Simulation summary

1. GeSiCSn (space group R3m), (11-20) surface, 5.6 Å film: PET-OMAD-S (machine-learned potential) surface energy 1.2 J/m2
2. Ta3B2, thin (100)-oriented layer, thickness ≈ 9 Å, Mo substituted for the outermost Ta: DFT-r2SCAN calculated band gap 0.0 eV
3. PdZnAl4 (space group I422), (100)-oriented surface, 9.3 Å thin film: WC (remark: doubtful: it includes the strain energy of another functional's geometry) surface energy 1.3 J/m2
4. rhombohedral elemental bismuth (space group R-3m), (10-11)-oriented surface, 11.3 Å thin film: PET-MAD-S 1.6 (machine-learned potential) surface energy 0.3 J/m2; vs measured: Bi (phase not stated): mean surface energy = 0.55 J/m² (523 K, approximate value)
5. Si4C3Ge (space group P-4m2), B substituting for C (site 2 of 2), 1 in 12: DFT-PBEsol (remark: doubtful) density of states within about 0.4 eV of the Fermi level 0.143 states/eV per atom
6. Zr8CN7 (space group C2/m), B on the N site (site 3 of 4), 7.14% B-doped: r2SCAN+rVV10 density of states within about 0.4 eV of the Fermi level 0.293 states/eV per atom
7. Nb3SnSe8, isolated sheet: WC density of states within about 0.4 eV of the Fermi level 0.476 states/eV per atom
8. ScCrC2 (space group P63/mmc), N on the C site, 1/16 substitution: DFT-PBEsol substitution energy -0.5 eV
9. zinc blende aluminum monophosphide, (110)-oriented surface, 5.8 Å thin film: DFT-PBE ionization energy 5.6 eV
10. CsKSnCl6 (space group F-43m), (110)-oriented surface, 3.7 Å thin film: PBE+D3(BJ) electron affinity 4.2 eV
11. ordered AlP0.2As0.8 (space group I-4), (100)-oriented surface, 4.5 Å thin film: HSE06@PBE electron affinity 4.7 eV
12. rutile SnO2 (space group P42/mnm), (001) surface, 4.8 Å film: WC ionization energy 6.2 eV; vs measured: SnO2 (P42/mnm): ionisation energy = 7.9 eV
13. metallic silver (Ag), thin (001)-oriented layer, around 10 Å in thickness: DFT-r2SCAN density of states within about 0.2 eV of the Fermi level 0.253 states/eV per atom
14. Ba3SrMg2P3Cl3 (space group Cm): DFT-PBEsol formation energy -1.4 eV/atom
15. ordered Ge1.5Si1.5N4 (space group Imm2), Sb on the Ge site (6-fold site), 1/6 substitution: DFT-r2SCAN lattice constant a 5.686 Å, lattice constant b 5.748 Å, lattice constant c 8.061 Å, mean distance from the doped site to its 6 nearest neighbours 2.066 Å, change in volume per atom 3.689 %
16. HfSSe (space group P-3m1): DFT (LDA) calculated smallest direct gap 1.367 eV